First-principles data

DFT-r2SCAN gives IrMn2Rh (I4/mmm) a Drude plasma energy ħΩ_p of 4.78 eV, a root-mean-square Fermi velocity of 4.32 ×10⁵ m/s, a λ × ρ0 of 9.80 ×10⁻¹⁶ Ω m², a minimum plasma frequency of 3.76 eV, a highest plasma frequency ωp in any direction of 5.22 eV and a ρλ product along the best axis of 8.36 ×10⁻¹⁶ Ω m².
DFT-r2SCAN predicts that Cr4Si5Ti2 (Ibam) has a density of states at the Fermi energy of 0.56 per eV per atom.
r2SCAN+U gives HfO9V3 (Cc) an average QTAIM charge of Hf of 2.80 e, an average QTAIM charge of V of 2.29 e and an average QTAIM charge of O of -1.07 e.
DFT-r2SCAN gives Sr3PuN4 (Fmm2) a Pu 6d orbital occupancy per atom of 2.1, a Pu 6d-band center vs. VBM (occupied states) of -2.98 eV, a Pu 5f orbital occupancy per atom of 5.0, a Pu 5f-band center vs. VBM (occupied states) of -1.87 eV, a N 2p orbital occupancy per atom of 4.2 and a N 2p-band center vs. VBM (occupied states) of -2.30 eV.
DFT-r2SCAN predicts that B3Pt4Rh (Cc) has a Fermi-level density of states g(EF) in the presence of SOC of 0.31 per eV per atom and a binding energy per atom relative to free atoms (SOC included) of 5.78 eV per atom.
DFT-HSE06 predicts that CeMo2O9Sb (C2/c) has a largest unsigned sphere-projected magnetic moment among cerium sites of 0.95 Bohr magnetons.
DFT-r2SCAN predicts that Ti3MnRu4 (P4/mmm) has a Vzz(Mn) of 0.28 ×10²¹ V/m², a ηQ(Mn) of 0.88, a Mn quadrupolar coupling magnitude of 2.23 MHz and a maximum manganese nuclear quadrupole resonance (NQR) frequency of 0.602 MHz.
DFT-r2SCAN predicts that Au3Cs2Tl (Pmma) has a density of states at the Fermi energy of 0.062 per eV per atom.
DFT-r2SCAN gives Al8Ca3Sr (R3m) a strontium 4d density of states at the Fermi energy per eV per strontium atom of 0.43, a calcium 3d density of states at the Fermi energy per eV per calcium atom of 0.38 and an aluminum 3p density of states at the Fermi energy per eV per aluminum atom of 0.34.
DFT-r2SCAN predicts that AlBiO3 (R3m) has a Bi 6s orbital occupancy per atom of 1.7, a Bi 6s-band center vs. VBM (occupied states) of -8.15 eV, a Bi 6p orbital occupancy per atom of 1.3, a Bi 6p-band center vs. VBM (occupied states) of -3.47 eV, an Al 3p orbital occupancy per atom of 0.7 and an Al 3p-band center vs. VBM (occupied states) of -4.49 eV.
DFT-r2SCAN gives Mg4TiZn5 (P4/mmm) a real part of the relative permittivity at 633 nm of -16 and an ε2 at 633 nm of 31.
r2SCAN+U gives Co2O6PaTl (Cmcm) a formation energy relative to the convex hull of 190 meV/atom, a ρ_calc of 6.17 g cm⁻³ and a formation enthalpy with spin-orbit coupling of -1.961 eV per atom.
DFT-r2SCAN predicts that CuIr4Si3Y2 (P-4m2) has a density of states at the Fermi energy of 0.53 per eV per atom.
DFT-r2SCAN gives Na2CdSi2S6 (Cc) a valence-band separation Ev1 − Ev2 of 0.00 eV.
DFT-r2SCAN gives Y2IrAgC (P4/mmm) a bulk modulus K of 123 GPa.
DFT-r2SCAN predicts that Ca2Rh4Sb3Zn (P-4m2) has a G of 29.8 GPa, an elastic modulus (E) of 82.2 GPa, a Poisson's ratio ν of 0.38, a ρ_calc of 7.58 g cm⁻³, a modulus of hydrostatic compression of 110 GPa and a universal elastic anisotropy index of 0.32.
r2SCAN+rVV10 gives Cs2K3AuP2 (P63/mmc) a P 3p orbital occupancy per atom of 4.6 and a P 3p-band center vs. VBM (occupied states) of -1.22 eV.
r2SCAN+rVV10 predicts that CuF6Ga (C2/m) has an average Bader volume of Cu of 7.1 Å³, an average Bader volume of Ga of 6.5 Å³ and an average Bader volume of F of 12.7 Å³.
DFT-r2SCAN predicts that Co5V (Cmmm) has a Drude plasma energy ħΩ_p of 4.61 eV, a root-mean-square Fermi velocity of 3.48 ×10⁵ m/s, a λ × ρ0 of 8.95 ×10⁻¹⁶ Ω m², a minimum plasma frequency of 4.20 eV, a highest plasma frequency ωp in any direction of 5.00 eV and a ρλ product along the best axis of 7.76 ×10⁻¹⁶ Ω m².
DFT-r2SCAN predicts that NiAuIn4 (P4/mmm) has a bulk modulus K of 85 GPa.
DFT-r2SCAN predicts that AgBaCa2 (Cmcm) has a density of states at the Fermi energy of 0.90 per eV per atom.
r2SCAN+rVV10 gives Gd7I12Ru (R-3) a formation energy relative to the convex hull of 0.0 meV/atom, a cohesive energy of 4.13 eV per atom, a ρ_calc of 6.13 g cm⁻³ and a formation enthalpy with spin-orbit coupling of -1.404 eV per atom.
DFT-r2SCAN gives Cu2MgY (Fm-3m) a CIELAB lightness of 79, a CIELAB a* of 7, a b* (CIELAB color) of 33 and a colour coordinate C* (CIELAB) of 33.
DFT-r2SCAN gives PdPt2Rh4 (R-3m) a ħω_p (intraband, unscreened) of 7.36 eV, a smallest eigenvalue of the unscreened plasma frequency tensor of 6.68 eV, a negative of the ratio of the real to the imaginary part of the permittivity at 633 nm of 1.3, a solar absorptivity of the opaque material of 17 %, a luminous transmittance of a 10 nm thick film of 14 % and a hyperbolic bandwidth of 0.00 eV.
DFT-r2SCAN gives Li2HoSbS4 (P2/m) a m*_DOS (electrons) of 1.3 mₑ, an effective density of states at the conduction band edge at 300 K of 3.7e+19 per cm³, a splitting between the lowest and second-lowest conduction bands of 0.16 eV, an effective mass of holes of 0.38 mₑ, a m*_DOS,h of 0.49 mₑ and an effective density of states for holes at T = 300 K of 8.6e+18 per cm³.
r2SCAN+rVV10 predicts that ScTe4Tl2Y (P2/m) has a formation energy from the elements of -1.15 eV per atom.
r2SCAN shifted to the HSE06 gap predicts that Cl5KNa4 (R-3m) has a long-wavelength index of refraction of 1.58, an electronic dielectric constant of 2.48, a refractive index n (λ = 589 nm) of 1.59, an optical birefringence (λ → ∞) of 0.002, a Δn(589 nm) of 0.002 and an Abbe no. of 49.
DFT-r2SCAN predicts that BBiF10Sr (P2_1/c) has an electron effective mass of 2.10 mₑ.
DFT-r2SCAN gives RbKCd3O4 (Cm) a m*_DOS (electrons) of 0.26 mₑ, an effective density of states at the conduction band edge at 300 K of 3.3e+18 per cm³, a splitting between the lowest and second-lowest conduction bands of 3.29 eV, an effective mass of holes of 4.3 mₑ, a m*_DOS,h of 7.6 mₑ and an effective density of states for holes at T = 300 K of 5.3e+20 per cm³.
DFT-r2SCAN predicts that Al2BaIr (R3m) has an interband imaginary permittivity ε″ at 0.5 eV of 23, an interband imaginary permittivity ε″ at 0.75 eV of 40, an interband imaginary permittivity ε″ at 1 eV of 28, an interband imaginary permittivity ε″ at 1.25 eV of 25, an interband imaginary permittivity ε″ at 1.5 eV of 19 and an interband imaginary permittivity ε″ at 2 eV of 9.0.
DFT-r2SCAN gives Ga3Ir2Ni3 (Cmmm) a ħω_p (intraband, unscreened) of 3.85 eV, a smallest eigenvalue of the unscreened plasma frequency tensor of 3.35 eV, a lowest plasmon energy of 18.88 eV, a negative of the ratio of the real to the imaginary part of the permittivity at 633 nm of 0.27, a solar absorptivity of the opaque material of 39 % and a luminous transmittance of a 10 nm thick film of 23 %.
DFT-HSE06 predicts that KO8PuS2 (P-1) has a calculated VBM–CBM gap of 3.58 eV.